{"compound": "h-boron nitride", "system": "carbon on the nitrogen site (C_N)", "method": "HSE06", "remark": "not checked against measurements", "PL FWHM (300 K, electron capture, initial charge 0) [eV]": 0.62}
{"compound": "the gas-phase reaction Si(CH3)3(OCH3) + cyclo[OSiH2OSiH2OSiH2] → Si(CH3)3(OSiH2OSiH2OSiH2OCH3)", "system": "second reactant: a molecular model of a siloxane ring of three Si; surface modeled: silica", "method": "transition-state theory with Eckart tunneling on ωB97M-V//ωB97X-D3(BJ)", "remark": "not checked against measurements", "log10 of the high-pressure-limit rate constant (cm³ molecule⁻¹ s⁻¹) at 100 °C": -29.8, "log10 of the high-pressure-limit rate constant (cm³ molecule⁻¹ s⁻¹) at 200 °C": -26.9, "log10 of the high-pressure-limit rate constant (cm³ molecule⁻¹ s⁻¹) at 300 °C": -25.0, "log10 of the high-pressure-limit rate constant (cm³ molecule⁻¹ s⁻¹) at 400 °C": -23.6}
{"compound": "CCHCHCHC/RhAl(110) with mixed Al/Rh termination", "method": "r²SCAN+rVV10//rev-vdW-DF2", "remark": "the same calculation in rev-vdW-DF2 missed its lab check", "formation energy with CH4(g) and H2(g) as reference states [eV]": 7.19}
{"compound": "4H-carborundum", "space_group": "P63mc", "system": "hydrogen in an interstitial position complexed with chlorine on the carbon site (H_i–Cl_C), polytype 4H, defect charge +1, local symmetry C1", "method": "HSE06 at r²SCAN's lattice", "bond length r(H–Si) in the defect centre [Å]": 1.473}
{"compound": "gas-phase dissociative ionization e⁻ + Ni(CO)(CNMe) → Ni(CNMe) + CO⁺ + 2 e⁻", "system": "CNMe: methyl isocyanide", "method": "ωB97M-V//ωB97X-D3(BJ)", "remark": "not checked against measurements", "thermochemical onset at 0 K [eV]": 16.16}
{"compound": "clean Cu(111) surface", "system": "reaction [C2H5O]* + Hf(NMe2)4 → NMe2* + [C2H5O]Hf(NMe2)3 (Hf(NMe2)4 = tetrakis(dimethylamido)hafnium) at a full inhibitor layer of ethanol (bound by EtOH → C2H5O* + ½ H2; 4.7 per nm²), less one molecule per cell,, 1.48 nm² supercell", "method": "rev-vdW-DF2//r²SCAN+rVV10", "remark": "not checked against measurements", "reaction energy from the separated reactants to the separated products [eV]": -0.29}
{"compound": "Ca2Pd2Ga", "space_group": "C2/c", "system": "relaxed using the r2SCAN functional, b the shortest axis and a the longest", "method": "r²SCAN + spin-orbit coupling + Boltzmann transport with a constant mean free path", "remark": "the same calculation in r2SCAN missed its lab check; the mean Hall coefficient's sign depends on the scattering that is assumed; so anisotropic that a polycrystal's value can lie far from the mean", "low-field ordinary Hall constant at 295 K, averaged over field directions (positive if hole-like) [×10⁻¹⁰ m³/C]": 6.04}
{"compound": "amorphous ternary oxide containing indium and gallium in a mole ratio of 3 to 1", "system": "In atom (bonded to 7 O; to 6 O without the defect; 2.66 Å from the defect) at interstitial H (charge +1; as a hydroxyl; nearest metals In at 2.6 Å, In at 2.7 Å, In at 2.8 Å, Ga at 2.9 Å and In at 3.5 Å)", "method": "r2SCAN", "remark": "not checked against measurements; a learned potential made the glass; without the cell's charged background, about 0.2 eV higher per unit of positive charge; with the core hole its sign may differ", "initial-state In 1s core-level shift (CLS) from the mean In binding energy in the defect-free film [eV]": 0.54, "In 1s binding energy shift in the initial-state approximation, relative to the same atom without the defect [eV]": 0.20}
{"compound": "Ca and Si co-doped wurtzite AlN (12.5% and 12.5% of cation sites, respectively)", "system": "cell and ions relaxed to zero stress, single Al36Ca6Si6N48 SQS cell", "method": "r²SCAN+rVV10", "unit-cell volume per cation site [Å3]": 21.89, "axial ratio c/a": 1.595, "⟨u⟩": 0.3829}
{"compound": "clean Si(001)-2x1, one subsurface As just under the site", "system": "reaction PH3(g) → PH2* + H* (dissociative adsorption) at the two atoms of one dimer (bare Si and bare Si), 2.36 nm² surface cell", "method": "transition-state theory on HSE06-D3(BJ)//r²SCAN+rVV10", "remark": "r2SCAN+rVV10 missed its lab check on barriers; its electronic state is in doubt", "lg(r/s⁻¹) per free surface site, gas → TS, 1 Torr, 600 °C": 4.7, "lg(r/s⁻¹) per free surface site, gas → TS, 1 Torr, 800 °C": 4.3, "lg(r/s⁻¹) per free surface site, gas → TS, 1 Torr, 1000 °C": 4.1, "log10[k(400 °C)/s⁻¹], starting from the adsorbed state": 6.5, "log10[k(600 °C)/s⁻¹], starting from the adsorbed state": 7.9, "log10[k(800 °C)/s⁻¹], starting from the adsorbed state": 8.8}
{"compound": "gold (Au)", "space_group": "Fm-3m", "system": "1/2[110](001) slip", "method": "r2SCAN", "magnitude of the slip displacement vector [Å]": 2.916}
{"compound": "[Ce(SO4)2(H2O)6]- (solvent: water)", "system": "tricapped trigonal prismatic, doublet, ligand bound by 3 sulfuryl O; ligand, in any protonation state: sulfate", "method": "B3LYP-D4/C-PCM with no outer waters", "O–H distance for the bond involving the most positive hydrogen atom [Å]": 0.970, "E_ZPE [kJ mol⁻¹]": 467.5, "number of atoms directly bonded to the cerium atom": 9}
{"compound": "polar orthorhombic (Pca21) HfO2 with Ga on 12.5% of the cation sites and Nb on 12.5% of the cation sites", "system": "stress-free, one quasi-random Hf24Ga4Nb4O64 cell, uniform polarization reversal with the polar and spacer layers swapping roles", "method": "r²SCAN+rVV10", "mean distance moved by the anions relative to the cations [Å]": 0.460, "path-averaged Z* per anion [e]": -1.94}
{"compound": "monoclinic (P21/c) Hf0.5Zr0.5O2 with N on 3.12% of the anion sites and compensating vacancies on 1.56% of the O sites", "system": "stress-free, one quasi-random Hf16Zr16O61N2 cell", "method": "LDA", "remark": "not checked against measurements", "ΔE vs. Pca2_1 [meV per formula unit]": -52.7}
{"compound": "amorphous indium gallium zinc oxide with an atomic ratio of In:Ga:Zn = 1:3:2", "system": "O atom (bonded to 1 In, 1 Ga and 2 Zn; 3.97 Å from the defect) at an O vacancy (charge +2; the missing O was bonded to 1 In, 1 Ga and 1 Zn; nearest metals Zn at 2.4 Å, In at 2.9 Å, Ga at 3.2 Å, Ga at 3.3 Å and Ga at 3.4 Å)", "method": "r2SCAN", "remark": "such values missed their lab check; a learned potential made the glass", "nuclear quadrupole coupling constant C_Q of ¹⁷O [MHz]": -2.25, "electric-field-gradient (EFG) asymmetry η": 0.09}
{"compound": "amorphous indium gallium zinc oxide with an atomic ratio of In:Ga:Zn = 3:2:1", "system": "Ga atom (bonded to 4 O at 1.79 to 1.86 Å), quenched sample no. 2, free of defects", "method": "LAK on r²SCAN geometries", "remark": "such values missed their lab check; a learned potential made the glass; the sign means little, as η is near 1", "gallium-71 quadrupolar coupling C_Q [MHz]": 13.4}
{"compound": "amorphous ternary oxide containing indium and zinc in a mole ratio of 1 to 3", "system": "O atom (neighbours Zn at 2.04 Å (which has 4 O), Zn at 2.04 Å (5 O), In at 2.11 Å (6 O), In at 2.21 Å (6 O)), no defects, quench #2, broadening = 1 eV, energy calibrated to expt. ZnO peak", "method": "r²SCAN with half a core hole", "remark": "such values missed their lab check; a learned potential made the glass", "O K-edge absorption onset at a cross section of 0.25 Mb [eV]": 531.52, "O K-edge XAS centroid (528–548 eV) [eV]": 538.38, "E_peak (O K-edge XAS, peak 1 of 2) [eV]": 533.6, "energy position of oxygen K-edge XANES peak 2 of 2 [eV]": 538.8}
{"compound": "the reaction CH3CHCH2N(CH3)CH3* → CH3CHCHN(CH3)CH3* + H* on Ni/Si-terminated NiSi(111)", "method": "harmonic transition-state theory on optB88-vdW//rev-vdW-DF2", "remark": "the same calculation in rev-vdW-DF2 missed its lab check on barriers; the barrier may be too low, as DFT didn't follow the whole path", "log10(kf/s⁻¹) at 200 °C": 2.5, "log10(kf/s⁻¹) at 300 °C": 4.6, "log10(kf/s⁻¹) at 400 °C": 6.1, "base-10 logarithm of the per-site reverse rate constant in s⁻¹ at 300 °C and unit coverages": 3.3}
{"compound": "clean (110) surface of RuAl", "system": "surface Al atom (bonded to 6 Ru and 3 Al, and to C and Ru of the adsorbate; level with the adsorbate-free surface's top heavy atom) beside intact adsorbed tricarbonyl(1,3-cyclohexadiene)ruthenium, adsorbed at an areal density of 1.00/nm²", "method": "RPBE ΔSCF on r²SCAN+rVV10 geometries", "remark": "its lab check passed, but had no case like this; its calibration, in a metal, may not carry over", "BE(Al 2p3/2) relative to the Fermi edge with single-line experimental calibration [eV]": 72.13}
{"compound": "tungsten hemicarbide (W2C)", "space_group": "P-31m", "system": "aluminum diffusion by exchange with a vacancy, at a W lattice site with a paired W vacancy, rich limits bounded by the pure elements or by spontaneously forming vacancies, no competing compounds included", "method": "optB86b-vdW on r²SCAN geometries", "remark": "the same calculation in r2SCAN missed its lab check; diffusion in real samples may be far faster", "Ea for diffusion, equilibrium cv, W-rich [eV]": 4.28, "Ea for diffusion, equilibrium cv, C-rich [eV]": 4.21}
{"compound": "clean Co(0001) surface", "system": "reaction CoCp2 → Co(C5H5)* + C5H5* (CoCp2 = bis(cyclopentadienyl)cobalt) at a full inhibitor layer of bis(dimethylamino)dimethylsilane (bound by SiMe2(NMe2)2 → SiC6H17N2* + ½ H2; 0.7 per nm²), 1.47 nm² supercell", "method": "r²SCAN+rVV10", "remark": "not checked against measurements; from a constrained structure, not a true saddle; the inhibitors move aside, over an unknown barrier", "ΔE‡ relative to the separated reactants [eV]": -0.19, "activation energy from the adsorbed state [eV]": 0.82, "TS energy on the inhibited surface relative to that on the uninhibited surface, each at its best site [eV]": 0.99}
{"compound": "an isolated pair of neutral Mo and Pt atoms", "system": "lowest electronic state found, classical scattering by the repulsive part of the potential, Pt striking Mo at rest, by laboratory energy", "method": "scalar-relativistic r²SCAN", "remark": "not checked against measurements", "elastic stopping cross section at 303 eV [eV Å²]": 665, "elastic stopping cross section at 910 eV [eV Å²]": 1350, "elastic stopping cross section at 3033 eV [eV Å²]": 2670, "elastic stopping cross section at 9100 eV [eV Å²]": 4500}
{"compound": "amorphous indium gallium zinc oxide with an atomic ratio of In:Ga:Zn = 1:1:2", "system": "O atom (bonded to 3 In and 1 Zn; 3.21 Å from the defect) at an O vacancy holding two H (charge 0; as two H on metals; the missing O was bonded to 3 In and 1 Zn; nearest metals In at 2.1 Å, Zn at 2.3 Å, In at 2.5 Å, In at 2.6 Å and Zn at 3.4 Å)", "method": "r2SCAN", "remark": "such values missed their lab check; a learned potential made the glass; includes a lasting rearrangement of the glass", "nuclear quadrupole coupling constant C_Q of ¹⁷O [MHz]": 1.92, "electric-field-gradient (EFG) asymmetry η": 0.45}
{"compound": "polar orthorhombic (Pca21) Hf0.5Zr0.5O2 with Al on 6.25% of the cation sites and compensating vacancies on 1.56% of the O sites", "system": "clamped to the polar phase's (111) plane at +2% biaxial strain, in its own lowest orientation, one quasi-random Hf15Zr15Al2O63 cell", "method": "HSE06 on r²SCAN+rVV10 geometries", "remark": "not checked against measurements", "calculated energy gap (counting any defect levels) [eV]": 5.11}
{"compound": "gas-phase reaction SeMePh → SeMe + Ph", "method": "a collision-limit estimate on r²SCAN-D4//PBE0-D3(BJ)", "remark": "not checked against measurements", "log10(k∞,max/s⁻¹) at 200 °C": -13.6, "log10(k∞,max/s⁻¹) at 300 °C": -8.0, "log10(k∞,max/s⁻¹) at 400 °C": -4.0}
{"compound": "D022 Al3Hf(112) with one adsorbed N atom per cell", "system": "surface unit cell of area 116 Å²", "method": "r2SCAN", "remark": "not checked against measurements", "fraction of reflected electrons with conserved in-plane wavevector": 0.49, "interband reflection probability of electrons": 0.26}
{"compound": "a-Ta2O5 with an OH site density of 4.7 sites/nm²", "system": "reaction O-H* + Hf(NMe2)4 → O-Hf(NMe2)3* + HNMe2 (Hf(NMe2)4 = tetrakis(dimethylamido)hafnium) at a full inhibitor layer of trimethoxy(propyl)silane (bound by Si(nPr)(OMe)3 + H* → SiC5H13O2* + CH4O; 1.6 per nm²), in-plane cell area 1.27 nm², pressure of the gas 10 Pa", "method": "transition-state theory on optB88-vdW//r²SCAN+rVV10", "remark": "not checked against measurements; one patch of a glass that a learned potential made; other bonds change too; the slab has a lower form; with estimated vibrations", "log10 of net reaction events per site per second at 150 °C, disregarding competing reactions": 4.1, "log10 of net reaction events per site per second at 250 °C, disregarding competing reactions": 4.1, "log10 of net reaction events per site per second at 350 °C, disregarding competing reactions": 3.8}
{"compound": "bixbyite diindium trioxide", "system": "indium vacancy complexed with magnesium on the indium site (V_In–Mg_In), charge 0, spin 1, on the In site with 6 O at a mean 2.18 Å and the In site with 6 O at a mean 2.19 Å, about C1 symmetry, nucleus: Mg with 5 O at 2.00 to 2.16 Å, part of the defect, 2.84 Å from the atom with the most spin", "method": "HSE06", "e²qQ/h for ²⁵Mg [MHz]": 9.24, "EFG asymmetry (Vxx − Vyy)/Vzz": 0.15, "N↑ − N↓ in the atom's Voronoi cell [electrons]": 0.002}
{"compound": "Si(110) surface with all other sites capped by H", "system": "band of the bend of SiH bonded to three Si (the lower in wavenumber of 2 such; one mode per cell) at the reacting site before the step SiH3CH3(g) → SiH2CH3* + H* (at two bonded surface atoms (bare Si and bare Si)), cell area 1.3 nm²", "method": "PBEsol", "remark": "not checked against measurements", "IIR per cell (E ⊥ surface) [km/mol]": 0.3}
{"compound": "a-SiO2 surface covered with fluorine at 4.1 atoms/nm²", "system": "reaction F* + SiMe3(NMe2) → NMe2* + SiMe3F (SiMe3(NMe2) = (dimethylamino)trimethylsilane), in-plane cell area 1.45 nm², pressure of the gas 10 Pa", "method": "transition-state theory on ωB97M-V//r²SCAN+rVV10", "remark": "r2SCAN+rVV10 missed its lab check on sticking probabilities; one patch of a glass that a learned potential made; the slab has a lower form; with estimated vibrations", "log10 of net reaction events per site per second at 150 °C, disregarding competing reactions": -9.3, "log10 of net reaction events per site per second at 250 °C, disregarding competing reactions": -8.2, "log10 of net reaction events per site per second at 350 °C, disregarding competing reactions": -7.4, "log10 of net reaction events per site per second at 450 °C, disregarding competing reactions": -6.8}
{"compound": "the aqueous equilibrium [Sn(OH)6]²⁻ + C3H4O4 ⇌ [Sn(C3H2O4)(OH)4]²⁻ + 2 H2O", "system": "ligand, in any protonation state: malonate", "method": "r²SCAN-D4/SMD//B3LYP-D4 with no outer waters", "remark": "not checked against measurements, and ωB97M-V/SMD's mean absolute error on binding constants is 8.1 log units", "log K at 25 °C": 17.0}
{"compound": "anatase-structured TiO2", "system": "(101) film coherently strained by +1% in plane, C2/m, crystal frame of undistorted anatase", "method": "r²SCAN+rVV10", "remark": "not checked against measurements; from finite fields, so perhaps 2-3% low", "aa component of the electronic dielectric tensor": 6.22, "clamped-ion permittivity along the b axis": 6.04, "optical dielectric constant along the c axis": 5.74}